RPBE gives an adsorbed silver cluster of 6 atoms on the clean Ti-terminated TiN(111) surface (adsorption only, no surface reaction) (remark: the same calculation in r2SCAN+rVV10 missed its lab check; a larger cell may hold a lower, longer shape; the slab's magnetism may be an artefact) an energy of the heaped or upright form less the flat-lying form of 0.89 eV.